First-principles data

La2ScYO6 (space group P21/c) by DFT-r2SCAN → bulk elastic modulus 156 GPa
MgNi4S6 (space group R-3) by MACE-MPA-0 (machine-learned potential) → bulk elastic modulus 98 GPa
InGaN2 (space group P-4m2) by SevenNet-0 (machine-learned potential) → bulk elastic modulus 140 GPa
CdHgTe2 (space group P3m1) by DFT-r2SCAN → bulk elastic modulus 40 GPa